First-principles data

zinc-blende LiF (space group F-43m), (110) surface
functional: r2SCAN+rVV10
specific surface energy: 0.68 J m-2
experiment: LiF (Fm-3m): surface energy 0.34 J/m² (single crystal, solid-vapour)